DFT results

| formula | symmetry | theory | result |
|---|---|---|---|
| Ta2V3W | R-3m | HSE | elastic stiffness coefficient c33 383.0 GPa; elastic stiffness coefficient c44 103.3 GPa; Poisson's ratio (Voigt–Reuss–Hill average) 0.319; v_L (polycrystal) 5.463 km s⁻¹; polycrystalline transverse sound velocity 2.814 km s⁻¹; elastic Debye temperature θ_D 377.4 K |
| CrFe2Al | P4/mmm, #123 | GGA-PBEsol | average volume per atom 10.9 Å^3/atom |